Simulation summary

According to r2SCAN, RhAuSn2 [P21/m] has a theoretical band gap of 0.00 eV. According to HSE06, Al2SbTe [P-3m1] has a theoretical band gap of 1.11 eV.